{"compound": "Pb2ZrTiO6", "space_group": "#160", "system": "Bi_Zr", "method": "DFT-r2SCAN", "remark": "this charge state isn't settled", "Bader charge of the Bi atom (defect charge +1) [e]": 2.65, "Bader charge of the Bi atom (defect charge -1) [e]": 2.00}
{"compound": "CH2NH* → CHNH* + H*, Al/Cu-terminated η2-CuAl(001), axes b < c < a", "method": "harmonic transition-state theory on r²SCAN+rVV10//rev-vdW-DF2", "remark": "the same calculation in rev-vdW-DF2 missed its lab check on barriers", "log10 of the forward rate constant in s⁻¹ (200 °C)": 7.0, "log10 of the forward rate constant in s⁻¹ (300 °C)": 8.1, "log10 of the forward rate constant in s⁻¹ (400 °C)": 8.9, "log10 of the backward rate constant in s⁻¹ (300 °C, per site at unit coverages)": 10.6, "log10 of the reaction probability per collision from the gas (300 °C)": 0.0}
{"compound": "the reaction BF* + H* → HF* + B* on Rh(100)", "method": "harmonic transition-state theory on rev-vdW-DF2", "remark": "this method missed its lab check on barriers", "log10 of the forward rate constant in s⁻¹ (200 °C, per site at unit coverages)": -8.1, "log10 of the forward rate constant in s⁻¹ (300 °C, per site at unit coverages)": -4.4, "log10 of the forward rate constant in s⁻¹ (400 °C, per site at unit coverages)": -1.8, "log10 of the backward rate constant in s⁻¹ (300 °C, per site at unit coverages)": 6.8}
{"compound": "Mo(110) with a single adatom", "system": "added Mo atom (originally bonded to 4 Mo) carrying 3 CO, 1.75 nm^2 surface supercell", "method": "r²SCAN+rVV10", "remark": "a state may be metastable; a structure isn't fully relaxed", "length of the Mo atom's shortest bond to the surface [Å]": 2.68, "number of the Mo atom's remaining bonds to the surface": 3}
{"compound": "zirconium grain-boundary diffusion along the CSL Σ5 (210)[001] symmetric tilt boundary in face-centred cubic copper", "method": "RPBE", "remark": "the same calculation in r2SCAN missed its lab check", "migration barrier of the pair of substitutional Zr and a vacancy on Cu sites (along [001]) [eV]": 1.43, "migration barrier of the Zr interstitial or interstitialcy (along [1-20]) [eV]": 1.34}
{"compound": "SiO2(101) (α-cristobalite, 4.9 single silanols/nm²)", "system": "reaction Ge-O-H* + Ti(OMe)4 → Ge-O-Ti(OMe)3* + MeOH (next cycle's ligand exchange; following O-H* + GeCl4 → O-GeCl3* + HCl and then O-GeCl3* + H2O → O-GeCl2(OH)* + HCl and then O-GeCl2(OH)* + H2O → O-GeCl(OH)2* + HCl and then O-GeCl(OH)2* + H2O → O-Ge(OH)3* + HCl; the grafted Ge is bonded to one O of the surface), slab area 1.63 nm² per cell", "method": "transition-state theory on r²SCAN+rVV10", "remark": "this method missed its lab check on barriers; the products lie above the transition state", "log10 of the rate constant of crossing the barrier in s⁻¹ (from the adsorbed state, 100 °C)": 5.5, "log10 of the rate constant of crossing the barrier in s⁻¹ (from the adsorbed state, 200 °C)": 6.9, "log10 of the rate constant of crossing the barrier in s⁻¹ (from the adsorbed state, 300 °C)": 7.8, "log10 of the rate constant of crossing the barrier in s⁻¹ (from the adsorbed state, 400 °C)": 8.4}
{"compound": "(100) germanium with a 2×1 dimer reconstruction and every dimer atom singly H-terminated", "system": "etch step (*Ge)GeCl3 → *GeCl + GeCl2(g) (GeCl2 leaving; once the site has reacted with 2 HCl), supercell cross-section 1.28 nm²", "method": "rev-vdW-DF2//r²SCAN+rVV10", "remark": "not checked against measurements; may include the relief of strain in an etched pit", "reaction energy (to the adsorbed products, before desorption) [eV]": 0.30}
{"compound": "amorphous phase of In-Ga-Zn-O with 2:1:2 cation stoichiometry", "system": "O atom (bonded to 3 In; 1.64 Å from the defect) at interstitial H (charge -1; as a hydroxyl; nearest metals Zn at 2.4 Å, Zn at 2.5 Å, In at 2.7 Å, In at 2.9 Å and In at 3.0 Å)", "method": "HSE06 on r²SCAN geometries", "remark": "such values missed their lab check; a learned potential made the glass; it may ionize in a larger cell; metals trap two of the electrons, and in HSE06 such forms are almost never as stable as charge +1; includes a lasting rearrangement of the glass", "quadrupole coupling C_Q of ¹⁷O [MHz]": 3.86}
{"compound": "the transition state in the aqueous cleavage of the Ge-Si bond of Ge(SiH3)2(OH)-SiH3 (a cluster model of SiGe) by HF with H3O⁺", "system": "3 further explicit waters, etchant at 1 mol/L, its parts already together, direct path with no adduct; at this point: Ge-F forms, Ge-Si breaks and 2 H transfers", "method": "ωB97M-V/SMD//B3LYP-D4", "Ge-Si Wiberg bond order (bond to the leaving group)": 0.14, "intrinsic atomic orbital charge on the central Ge [e]": 0.81, "intrinsic atomic orbital charge on the leaving Si [e]": -0.09, "Ge-F Wiberg bond order (forming bond)": 0.55}
{"compound": "monoclinic HfO2(010) between TiN(001) electrodes with 3.7 more O per nm²", "system": "N atom (bonded to 5 Ti at 2.04 to 2.10 Å; 2.3 Å from the defect's centre; 2.2 Å into the electrode from the electrode's outer plane) at a Ti vacancy (in the electrode's outer plane) in a stack", "method": "PBEsol ΔSCF on r²SCAN geometries", "remark": "atoms' shifts narrowly missed their lab check; one small model of the interface; includes a wider rearrangement of the stack; atoms move off their sites", "core-level N 1s binding-energy shift (relative to the same atom without the defect) [eV]": -0.55, "initial-state part of the N 1s shift (relative to the same atom without the defect) [eV]": -0.49, "final-state (screening) part of the N 1s shift (relative to the same atom without the defect) [eV]": -0.06}
{"compound": "amorphous In-Zn oxide (In:Zn = 1:1)", "system": "O atom (neighbours Zn at 2.02 Å (which has 5 O), Zn at 2.05 Å (5 O), In at 2.23 Å (5 O), In at 2.31 Å (6 O); 2.51 Å from the defect) at an O vacancy with one H 2.0 Å away (charge -1; as H on metal; the missing O was bonded to 3 In and 1 Zn; the metals nearest to the vacant site are Zn at 1.5 Å, In at 2.0 Å, In at 2.3 Å, In at 2.8 Å and In at 3.0 Å)", "method": "HSE06 ΔSCF on r²SCAN geometries", "remark": "not checked against measurements; a learned potential made the glass; it may ionize in a larger cell; metals trap two of the electrons, and in HSE06 such forms are almost never as stable as charge +1; without the cell's charged background, about 0.2 eV higher per unit of positive charge", "core-level O 1s binding-energy shift (relative to its element's mean in the defect-free film) [eV]": -1.11}
{"compound": "O vacancy near the SiO2 interface on the polar faces of 4H-SiC (model 3)", "system": "1.9 Å into the amorphous SiO2 from interface 1, the Si face, (0001), of 4H-SiC against SiO2, total charge 0, reaction: Si-Si + H2 → Si-H + H-Si", "method": "r²SCAN + harmonic transition-state theory", "remark": "one path at one site in one model; only H's modes are counted; no tunnelling; not checked against measurements", "kinetic isotope effect on the reverse rate, hydrogen over deuterium (at 125 °C)": 2.7, "kinetic isotope effect on the reverse rate, hydrogen over deuterium (at 400 °C)": 1.9}
{"compound": "gas-phase dissociation CoCp(thf)⁻ (in loosely held pieces) → Co(thf) + Cp⁻", "system": "thf: tetrahydrofuran", "method": "ωB97M-V//ωB97X-D3(BJ)", "remark": "not checked against measurements; the ion is at best metastable; a dipole-bound anion wouldn't show in this basis", "dissociation energy at 0 K [eV]": 1.32}
{"compound": "gaseous TeO2(OH)2", "system": "name: dihydroxodioxotellurium", "method": "G0W0@ωB97X-D3(BJ)//ωB97X-D3(BJ)", "remark": "not checked against measurements", "binding energy of occupied level 2 (counted from the highest, with levels of like energy grouped) [eV]": 12.4, "binding energy of occupied level 3 (counted from the highest, with levels of like energy grouped) [eV]": 13.5, "binding energy of occupied level 4 (counted from the highest, with levels of like energy grouped) [eV]": 14.1, "binding energy of occupied level 5 (counted from the highest, with levels of like energy grouped) [eV]": 15.4, "binding energy of occupied level 6 (counted from the highest, with levels of like energy grouped) [eV]": 16.0, "binding energy of occupied level 7 (counted from the highest, with levels of like energy grouped) [eV]": 17.3}
{"compound": "clean GaN(10-10) surface after uptake of 4.1 H atoms/nm²", "system": "reaction H(g) → H(surface), 0.99 nm^2 surface supercell", "method": "rev-vdW-DF2//r²SCAN+rVV10", "remark": "not checked against measurements", "mean reaction energy (from zero up to this coverage) [eV]": -3.35}
{"compound": "a shorted capacitor of polar (Pca21) Hf0.5Zr0.5O2 (001) between Ta-ended TaN(111) electrodes", "system": "8 cation planes thick, ordered alloy, rock-salt TaN strained to fit the film, abrupt single-domain model, polarization counted from cubic fluorite, with 1/2 H added for each outermost cation at its top interface, polarized away from the top interface", "method": "LDA on r²SCAN+rVV10 geometries", "remark": "not checked against measurements; an electrode reconstructed in the reference capacitor", "shift of the top interface's electron barrier from the stoichiometric interface's [eV]": -0.08}
{"compound": "Si(100)-(2×1), with one H on each dimer atom", "system": "etch step Br2(g) → Br (held as an anion, near the surface but with no covalent bond to it) + Br (on a further Si and a further Si), with the surface's Si-Si parted (the first reaction of Br2 near the Si-Si back bond of (*Si)2(*SiH)SiBr), 1.18 nm² cell", "method": "r²SCAN+rVV10", "remark": "this method missed its lab check on barriers; another bond may react more easily", "activation barrier (from the adsorbed state) [eV]": 0.37, "transition-state energy (relative to the separated reactants) [eV]": 0.00, "reverse barrier [eV]": 0.05, "overall barrier (largest rise from any state to a later one) [eV]": 0.37}
{"compound": "nitrogen on the oxygen site near the interface of a-HfO2 on a-InGa3Zn2O8", "system": "at a depth of 1.5 Å in amorphous InGa3Zn2O8 from interface 1, with 2 Ga and 1 Hf nearest neighbors", "method": "DFT-r2SCAN", "remark": "one site in one model; the glass itself may hold the carrier; a nearby site is lower; a lower state of another sort isn't counted; includes a wider rearrangement of the stack; not converged with the cell's size; an unsure charge correction; the same calculation in HSE06 missed its lab check", "transition level above valence band of amorphous InGa3Zn2O8 (+3/+1) [eV]": 1.63}
{"compound": "baddeleyite (ZrO2)", "system": "Ag_Zr, net charge +1 e", "method": "DFT-r2SCAN", "remark": "such values missed their lab check; metastable, as the same atoms form a lower defect; the ground state's spin is unsure", "initial-state O 1s binding-energy shift from the perfect crystal (one atom 2.0 Å from the defect's centre, the lower in value of 2 sorts there) [eV]": 1.35, "initial-state O 1s binding-energy shift from the perfect crystal (one atom 2.0 Å from the defect's centre, the higher in value of 2 sorts there) [eV]": 1.59, "initial-state O 1s binding-energy shift from the perfect crystal (one atom 2.1 Å from the defect's centre, the 3rd highest in value of 3 sorts there) [eV]": 0.76, "initial-state O 1s binding-energy shift from the perfect crystal (one atom 2.1 Å from the defect's centre, the 2nd highest in value of 3 sorts there) [eV]": 0.89, "initial-state O 1s binding-energy shift from the perfect crystal (mean over 2 atoms 2.1 Å from the defect's centre, the highest in value of 3 sorts there) [eV]": 1.08, "initial-state O 1s binding-energy shift from the perfect crystal (one atom 2.8 Å from the defect's centre) [eV]": -0.41}
{"compound": "interstitial H atom near the interface of a SiO2 layer on Ge(001)", "system": "host a-SiO2, depth from interface 2: 5.6 Å, bonded neighbors: 1 O at q = +1, 1 Si at q = -1", "method": "DFT-HSE06", "remark": "one site in one model; one charge is only metastable; its depth differs with its charge; this method missed its lab check", "transition level above valence band of Ge (+1/0) [eV]": 2.09, "transition level below conduction band of Ge (+1/0) [eV]": -1.43, "transition level above valence band of amorphous SiO2 (+1/0) [eV]": 5.70, "transition level below conduction band of amorphous SiO2 (+1/0) [eV]": 1.78, "transition level above valence band of Ge (+1/-1) [eV]": 1.04, "transition level below conduction band of Ge (+1/-1) [eV]": -0.38}
{"compound": "hydroxylated β-Ga2O3(010) surface with 5.8 terminal and 5.8 bridging OH groups per nm²", "system": "surface Ga atom (bonded to 4 O, and to 2 O of the adsorbate; 1.9 Å below the adsorbate-free surface's top heavy atom) beside the adsorbed product of the step OH* + CF3COOH → O2CCF3* + H2O, areal coverage of 0.73 per square nanometer", "method": "HSE06 ΔSCF on r²SCAN+rVV10 geometries", "remark": "its lab check passed, but had no case like this; the product may have lower forms", "core-level Ga 2p3/2 binding-energy shift (relative to the substrate's own line) [eV]": 0.27}
{"compound": "3C-SiC", "space_group": "F-43m", "system": "Cu on C's site, neutral, 3 unpaired electrons", "method": "DFT-HSE06", "remark": "its small supercell probably lowers the symmetry; from a small supercell, whose images affect the defect strongly", "distance from Cu to Si (the 4 nearest Si) [Å]": 2.12, "stretching force constant between Cu and Si (the 4 nearest Si) [eV/Å²]": 12.5}
{"compound": "hydroxylated wurtzite ZnO(10-10), with 3.0 terminal OH, 3.0 bridging OH and 3.0 H2O per nm²", "system": "O atom (in CHO2; bonded to C, and to Zn of the surface) of reacted HCOOH (split into CHO2 (on Zn) and H (on O)), coverage 0.75 per nm²", "method": "HSE06 ΔSCF on r²SCAN+rVV10 geometries", "remark": "other products may be lower", "core-level O 1s binding energy (from the vacuum level of the adsorbate-free surface, calibrated to one measured line) [eV]": 536.53, "core-level O 1s binding-energy shift (relative to the substrate's own line) [eV]": 1.58}
{"compound": "HfZrO4", "space_group": "Pc", "system": "Rh on Hf's site, polar orthorhombic phase, Hf and Zr in alternate (001) planes, charge -2, spin 1/2, about C1 symmetry, nucleus: O with 2 Zr at 2.05 to 2.17 Å and 1 Hf at 2.09 Å, 2.64 Å from the atom with the most spin", "method": "r²SCAN on HSE06 geometries", "remark": "the sign means little, as η is near 1", "quadrupole coupling eQVzz/h of ¹⁷O [MHz]": 1.42}
{"compound": "(21-31) twin boundary in hcp zirconium", "method": "DFT-PBEsol", "remark": "not checked against measurements; may depend on the cell's size; the boundary is a wide layer", "work of separation [J/m²]": 3.17}
{"compound": "orthorhombic PbZrO3", "system": "N_i, best-case growth conditions for incorporation, μ_N = -1.03 eV with the elemental standard state as zero", "method": "r²SCAN with HSE06 band edges", "remark": "a lower state may be missing; the guest may have taken a host atom's site; not checked against measurements", "formation energy with Fermi level at valence band top (charge -3) [eV]": 10.98}
{"compound": "atomic Cl adsorbed on Co/Si-terminated CoSi(100) precovered with 1.9 (EtCp) per nm²", "system": "cell cross-section 1.56 nm^2", "method": "r²SCAN+rVV10//rev-vdW-DF2", "remark": "the same calculation in rev-vdW-DF2 missed its lab check on clean surfaces; the slab's lower magnetic state isn't used", "adsorption energy (negative if bound) [eV]": -3.62}
{"compound": "AlSb", "space_group": "F-43m", "system": "O on Sb's site at the Al core of the 30° Shockley partial, Burgers vector 1/6⟨112⟩, line along ⟨110⟩, glide plane (111), core structure: glide set, with its core atoms paired along the line, one defect per 17.5 Å of line", "method": "DFT-r2SCAN", "remark": "not checked against measurements; includes the potential of a charged line, which depends on the cell", "transition level above the bulk valence band (+1/-1, at the core) [eV]": 0.71}
{"compound": "GaP (space group F-43m) doped with 7.7×10²⁰ cm⁻³ Te occupying 3.12% of the P sublattice", "system": "periodic neutral impurities, r2SCAN lattice of the undoped host, spin-orbit coupling neglected", "method": "LAK on r²SCAN geometries", "remark": "not checked against measurements", "shift of the valence band edge on doping (aligned at the host's cores) [eV]": -0.029, "spectral weight kept by the valence band edge [%]": 99, "share of the valence band edge on Te [%]": 3.4, "shift of the conduction band edge on doping (aligned at the host's cores) [eV]": -0.067, "spectral weight kept by the conduction band edge [%]": 95, "share of the conduction band edge on Te [%]": 2.8}
{"compound": "amorphous Ga-Zn oxide (Ga:Zn = 5:1)", "system": "Ga atom (with a share of the trapped electrons; neighbours O at 1.84, 1.89 and 1.93 Å; nearest metal Ga at 2.39 Å; 2.46 Å from the defect) at an O vacancy holding one H (charge -1; as H on metal; the missing O was bonded to 3 Ga; nearest metals Ga at 1.9 Å, Ga at 2.0 Å, Ga at 2.5 Å, Ga at 2.9 Å and Zn at 3.0 Å)", "method": "LAK ΔSCF on r²SCAN geometries", "remark": "not checked against measurements; a learned potential made the glass; metals trap two of the electrons; includes a lasting rearrangement of the glass; without the cell's charged background, about 0.2 eV higher per unit of positive charge", "core-level Ga 2p binding-energy shift (relative to its element's mean in the defect-free film) [eV]": -0.97}
{"compound": "aqueous conversion of [Fe(C4H5NO4)(H2O)3]⁺ (distorted octahedral, sextet, ligand bound by 1 amine N and 2 carboxyl O) to [Fe(C4H5NO4)(H2O)4]⁺ (capped trigonal prismatic, sextet, ligand bound by 1 amine N and 2 carboxyl O)", "system": "balanced by liquid water; ligand, in any protonation state: iminodiacetate", "method": "PBE0-D3(BJ)/SMD//B3LYP-D4 with no outer waters", "remark": "not checked against measurements", "standard Gibbs energy change at 25 °C [kJ/mol]": 28.1}
{"compound": "W2C", "space_group": "#162", "system": "Be diffusion via vacancies, substitutional on the W site, paired with V_W", "method": "PBEsol on r²SCAN geometries", "remark": "the same calculation in r2SCAN missed its lab check", "activation energy of diffusion at a fixed vacancy concentration [eV]": 2.40}